Computed values

[r²SCAN+rVV10] bare Ru(0001) surface, surface Ru atom (bonded to H and 9 Ru; level with the adsorbate-free surface's top heavy atom) beside intact adsorbed NEt3, θ = 0.99 nm⁻²: Ru–H bond length = 2.04 Å, minimum bond distance r_min(Ru–Ru) = 2.57 Å, length of the longest ruthenium–ruthenium bond = 2.73 Å